Calculated properties

gaseous RhCp(vtms), name: (cyclopentadienyl)(vinyltrimethylsilane)rhodium / ωB97M-V//ωB97X-D3(BJ) / C 2p contribution to the hole orbital after ionisation without geometry relaxation: 51 % / Rh 4d contribution to the hole orbital after ionisation without geometry relaxation: 43 % / r.m.s. radius of the orbital that loses an electron on vertical ionisation: 2.0 Å